## La3MnAl3Si2 (P-62m)
DFT (r2SCAN) results
mean atomic volume: 22.3 Å^3/atom

## C13H18N2O5 (P2_1)
r2SCAN+rVV10 results
mean atomic volume: 8.4 Å^3/atom

## RaFe2S4 (I4/m)
DFT (r2SCAN) results
mean atomic volume: 23.7 Å^3/atom

## Rb3DyCl6 (P2_1/c)
r2SCAN+rVV10 results
mean atomic volume: 33.0 Å^3/atom